{"formula": "Si(100)-2×1 fully covered by Br-Si-Si-Br dimers", "case": "one impact of a neutral 50 eV Ar atom, incident at 0° to the surface normal, trajectory 0.93 Å from Br (height 2.1 Å above the top) and 0.70 Å from a top-level Si, 0 K slab", "xc": "DFT-r2SCAN", "remark": "not checked against measurements; one trajectory, not a mean", "permanent energy change of the relaxed substrate and any sputtered or scattered species at rest, referenced to the unbombarded substrate and free projectile [eV]": 6.33}